Computed values

Compound & Case & Theory & Remark & N 1s core-electron binding energy (CEBE) from E$_F$ on a scale anchored to one measured line [eV] \\
\hline
clean (111) surface of iridium & N atom (in N2; bonded to N, and to Ir of the surface) of reacted N2O (split into N2 (on Ir) and O (on Ir)), surface coverage 0.98 nm⁻² & PBEsol ΔSCF on r2SCAN+rVV10 geometries & other products may be lower & 400.60 \\